Simulation summary

crystal & symmetry & case & method & remark & result \\
\hline
amorphous Hf2Si2O5N2 & - & one triplet O2 molecule & transition-state theory on PBE0-D3(BJ) on r²SCAN+rVV10 geometries & not checked against measurements; a learned potential made the glass; the search can miss sites where the gas takes an electron or reacts; for the intact gas, which may also react with the glass; may be too low, as a cell with no path isn't counted; uncertain by an order of magnitude or more; a real film may be far more permeable; in some cells what the saddle joins is unconfirmed, or the gas is partly an ion, which semilocal DFT favours, or some of the gas's spin passes to the glass, or the top is approximate, as no saddle converged & base-10 logarithm of the dilute-gas permeability P in mol/(m s Pa) at 25 °C, median across 4 cells -64.6; base-10 logarithm of the dilute-gas permeability P in mol/(m s Pa) at 200 °C, median across 4 cells -46.6; base-10 logarithm of the dilute-gas permeability P in mol/(m s Pa) at 400 °C, median across 4 cells -37.4; base-10 logarithm of the dilute-gas permeability P in mol/(m s Pa) at 900 °C, median across 4 cells -27.9 \\
amorphous Ga-Zn oxide (Ga:Zn = 5:1) & - & Zn atom (neighbours O at 1.90, 1.96, 1.98 and 2.06 Å; nearest metal Zn at 3.00 Å; 2.45 Å from the defect) at an O vacancy with two H 3.8 and 4.0 Å away (charge +1; as unbonded H and H on metal; the missing O was bonded to 3 Ga; the metals nearest to the vacant site are Ga at 1.7 Å, Ga at 2.1 Å, Ga at 2.5 Å, Ga at 3.0 Å and Ga at 3.4 Å) & r2SCAN & a learned potential made the glass; this form is never the stable one in HSE06 & s-like net spin within the atom's PAW radius -0.004 electrons; on-site p spin magnetisation within the PAW radius -0.003 electrons; d-orbital spin population in the atom's PAW sphere 0.005 electrons \\
amorphous In-Ga-Zn oxide (In:Ga:Zn = 1:4:1) & - & O atom (bonded to 2 Ga and 1 Zn at 1.82 to 2.06 Å), defect-free, quenched sample 5 & LAK on r²SCAN geometries & such values missed their lab check; a learned potential made the glass & nuclear quadrupole coupling constant C_Q of ¹⁷O 4.46 MHz \\
Mo$_3$Al & No. 223 & one He atom captured by the Mo monovacancy, He coordinated by 10 Mo and 4 Al & r2SCAN & rough, from a coarse k-mesh & relaxation volume -1.5 Å³ \\
MgCl$_2$ bulk phase & R-3m & etch reaction MgCl2(s) + CH3COOH(g) → MgCl(CH3COO)(g) + HCl(g) & RPBE//r²SCAN+rVV10 & only r2SCAN+rVV10 has a lab check's verdict & overall reaction energy per atom removed 1.36 eV \\
Al$_{0.25}$Ga$_{0.75}$N grown pseudomorphically on GaN(0001) & - & N atom (bonded to 1 H at 1.00 Å and 3 Ga at 1.95 Å; bonded to the added H; 1.2 Å into the Al0.25Ga0.75N from the interface at the Ga face (0001) of GaN) at interstitial H (charge +1; 0.2 Å into the Al0.25Ga0.75N from the interface at the Ga face (0001) of GaN) in a stack & PBEsol ΔSCF on HSE06 geometries & atoms' shifts narrowly missed their lab check; one small model of the interface; the alloy is an ordered stand-in & N 1s core-level shift (CLS) referenced to the same atom in the defect-free cell 1.09 eV; contribution of initial-state effects to the nitrogen 1s XPS shift compared with the same atom without the defect 0.71 eV; final-state contribution to the N 1s core-level shift relative to the same atom without the defect 0.38 eV \\
bare Au(111) substrate & - & ordered monolayer of the phosphonic acid C11H25O4P (R-PO(OH)2 → RPO3H* + ½ H2, R = 11-hydroxyundecyl), molecular coverage 3.92 nm⁻², 2 per periodic cell & rev-vdW-DF2 & without the herringbone reconstruction & n(gauche) for the tail bonds 0 per cell; mean count of surface attachment bonds 2 per molecule; average O–Au bond length (molecule–surface) 2.31 Å \\
Pca2_1 HfO$_2$ (100) slab in vacuum (6 cation layers) & - & clean 1×2 slab, polar direction c, 1 V_O and 2 substitutional Sm on Hf sites per 51 Å² cell, dopants in cation layer 1 (surface) & one-shot HSE06 on r²SCAN+rVV10 orbitals and geometries & the same calculation in r2SCAN+rVV10 missed its lab check; the doped film is only metastable; the doped film is only metastable with the dopants in the middle; includes a rearrangement of a face with the dopants in the middle & segregation energy from the film center, negative if favorable -0.728 eV per Sm \\
gas-phase ion-pair formation e⁻ + GaCl2(NEtMe) → GaCl2⁻ + NEtMe⁺ (rearranged) + e⁻ & - & - & CCSD(T)//ωB97X-D3(BJ) & not checked against measurements & minimum energy thermochemically required for the reaction at 0 K 5.44 eV \\
a shorted capacitor of polar (Pca21) HfO2 (111) between Ru(0001) electrodes & - & 6 cation planes thick, hcp Ru strained to fit the film, abrupt single-domain model, polarization counted from cubic fluorite, with 1/2 O removed and 1/2 F added for each outermost cation at its top interface, polarized away from the top interface & TASK on r²SCAN+rVV10 geometries & not checked against measurements & internal electric field along the film normal (positive along the polarization) 3.5 MV/cm \\
monoclinic HfO$_2$ & No. 14 & yttrium–hydrogen complex (Y$_{\mathrm{Hf}}$–H$_{\mathrm{i}}$), N↑ − N↓ equivalent to 0 μB at q = 0 and 1 μB at q = -1 & r2SCAN & one charge is never the lowest (negative U); one charge would lose its carrier to a band; the host also self-traps holes; such energies were too low in their lab check & vertical emission energy for radiative hole capture at charge state -1 3.90 eV \\
Cu & No. 225 & Al-W complex formed by replacing two Cu atoms with one Al and one W, cell with 108 lattice sites, actual separation 2.66 Å, nominal site separation 2.53 Å, 4 mutual host neighbours & r2SCAN & this method missed its lab check on indium's pairs in Cu and Ag; may not be converged with the k-mesh & binding energy E$_b$ (positive values indicate an attractive interaction) 0.043 eV \\